Computed values

KMo2AgC2 (#187), neutral Ag antisite on the C site (AgC), periodic cell with 24 atoms by DFT (PBEsol) => mean outward shift of the defect site's first shell of neighbours 0.395 Å, largest shift of a host atom 0.403 Å
MgScB4 (#47), neutral Mg monovacancy (VMg), periodic cell with 24 atoms by DFT (PBEsol) => mean outward shift of the defect site's first shell of neighbours 0.006 Å, largest shift of a host atom 0.054 Å
In2GaSb3 (#156), neutral Ga antisite on the In site (GaIn) (site 2 of 2), in-plane biaxial strain of +2%, (0001) orientation (pseudocubic {111}), 24-atom simulation cell by DFT (PBEsol) => mean outward shift of the defect site's first shell of neighbours -0.117 Å, largest shift of a host atom 0.147 Å
pyrochlore In2Mn2O7, neutral Mn monovacancy (VMn), periodic cell with 44 atoms by DFT (PBE) => mean outward shift of the defect site's first shell of neighbours 0.327 Å, largest shift of a host atom 0.570 Å